K₂Y₄Cu₄Se₉ (C2/m, monoclinic)
functional: r²SCAN+rVV10
total magnetic moment per atom: 0.00 μ_B/atom

Lu₈Bi₇SbO₃₂ (C2, monoclinic)
functional: r²SCANh
total magnetic moment per atom: 0.00 μ_B/atom